Experiment gives MoC (phase not stated) a work function of 3.8 eV.
Q: What does DFT (PBEsol) give for the (001) surface of MoC (Immm)?
A: The work function φ is 5.34 eV.